DFT results

PBEsol run on SrB6 [Pm-3m], (110) surface, 11.8 Å film finished: surface formation energy = 3.05 J/m²
WC run on Si2CGe [No. 160], (11-20) slab, 3.5 Å thick film (remark: doubtful: it includes the strain energy of another functional's geometry) finished: surface formation energy = 0.67 J/m²
PET-OMAD-S (machine-learned potential) run on cubic CdTe, (110) slab, 9.4 Å thick film finished: surface formation energy = 0.25 J/m²
PBEsol run on ordered In0.5Ga0.5Sb [No. 156], (11-20) slab, 6.7 Å thick film finished: surface formation energy = 0.43 J/m²
PET-OMAD-S (machine-learned potential) run on YScInN3 [No. 107], (110) slab, 9.4 Å thick film finished: surface formation energy = 0.94 J/m²
TPSS run on NbP [No. 109], (110) slab, 3.5 Å thick film (remark: doubtful: it includes the strain energy of another functional's geometry) finished: surface formation energy = 2.22 J/m²
rev-vdW-DF2 run on ordered W0.5Mo0.5Si2 [No. 67], (110) slab, 7.9 Å thick film (remark: doubtful: it includes the strain energy of another functional's geometry) finished: surface formation energy = 2.66 J/m²
PET-MAD-S 1.6 (machine-learned potential) run on CuAl2SiN4 [P-6m2], (11-20) surface, 7.9 Å film finished: surface formation energy = 1.70 J/m²
RPBE run on tetrataenite (NiFe), (101) slab, 6.1 Å thick film (remark: doubtful: it includes the strain energy of another functional's geometry) finished: surface formation energy = 2.15 J/m²
PET-OMAD-S (machine-learned potential) run on ordered Sc0.5In0.5N [No. 166], (11-20) slab, 4.9 Å thick film finished: surface formation energy = 2.27 J/m²
MS2 run on GeSb [No. 225], (001) slab, 11.4 Å thick film (remark: doubtful: it includes the strain energy of another functional's geometry) finished: surface formation energy = 0.44 J/m²
MACE-MPA-0 (machine-learned potential) run on half-Heusler LiInSn [No. 216], (110) slab, 9.4 Å thick film finished: surface formation energy = 0.42 J/m²